First-principles data

compound	space group	method	result
AgAlCr4Te8	F-43m, #216	r²SCAN+rVV10	mean Bader effective charge QB of Ag 0.13 e; mean Bader effective charge QB of Al 1.95 e; mean Bader effective charge QB of Cr 1.02 e; mean Bader effective charge QB of Te -0.77 e
AuSSb3	P2_1/m, #11	r²SCAN+rVV10	plasma frequency 2.34 eV; √⟨v_F²⟩ 5.59 ×10⁵ m/s; bulk resistivity × electron mean free path 54.3 ×10⁻¹⁶ Ω m²; smallest intraband plasma frequency 1.34 eV; plasma frequency along the direction where it is highest 3.12 eV; product of bulk resistivity and mean free path (ρ0λ) along the optimal axis 32.3 ×10⁻¹⁶ Ω m²
Fe2O7Si2	P2_1/c, #14	r²SCAN+U	mean Bader effective charge QB of Fe 1.93 e; mean Bader effective charge QB of Si 3.33 e; mean Bader effective charge QB of O -1.50 e
Cs3NaSe6Th2	C2/m, #12	r²SCAN+rVV10	magnitude of CQ(Th) 546 MHz; Th NQR frequency ν_NQR (highest line) 163 MHz
Ru2HfIn	Fm-3m	DFT-r2SCAN	interband ε2 at 3 eV 17; interband ε2 at 5 eV 16
Ba3NiIr2O9	P63/mmc	r²SCAN+U	DOS at EF 0.43 per eV per atom
CaCoO12P4	C2/c, #15	DFT-HSE06	theoretical Eg (direct) 5.02 eV
AlLaSn	P-6m2, #187	DFT-r2SCAN	wavelength of the reflectance dip 460 nm; reflectance at the dip 44 %